r2SCAN with spin–orbit coupling run on Mg2Ir5B2As (space group No. 127), r2SCAN-relaxed structure finished: Fermi velocity averaged over the Fermi surface = 5.28 ×10⁵ m/s
DFT-HSE06 run on intermetallic Li2AgSn (space group No. 225), r2SCAN-relaxed structure (remark: the lattice has imaginary phonons at 295 K in one or more functionals) finished: Fermi velocity averaged over the Fermi surface = 11.9 ×10⁵ m/s
LAK run on Ba2PdP3 (barium palladium phosphide) (space group No. 14), structure optimized with r2SCAN, axes chosen so that c > b > a (remark: without dispersion, so weakly bound layers or chains may lie too far apart) finished: Fermi velocity averaged over the Fermi surface = 3.13 ×10⁵ m/s
DFT-r2SCAN run on intermetallic LiPd2Tl (space group No. 139), r2SCAN-relaxed structure finished: Fermi velocity averaged over the Fermi surface = 10.7 ×10⁵ m/s
r2SCAN with spin–orbit coupling run on RbTe2O6 (space group Fd-3m), r2SCAN structure (remark: its Fermi surface is small, so slight doping could change this greatly) finished: Fermi velocity averaged over the Fermi surface = 5.95 ×10⁵ m/s
r2SCAN with spin–orbit coupling run on shandite-type Rh3Pb2S2, r2SCAN-relaxed structure finished: Fermi velocity averaged over the Fermi surface = 3.34 ×10⁵ m/s
LAK run on YPdSi (yttrium palladium silicide) (space group No. 59), r2SCAN-relaxed structure, a < c < b finished: Fermi velocity averaged over the Fermi surface = 5.30 ×10⁵ m/s
LAK run on Pd5CdP (palladium cadmium phosphide) (space group No. 123), r2SCAN-relaxed structure finished: Fermi velocity averaged over the Fermi surface = 6.96 ×10⁵ m/s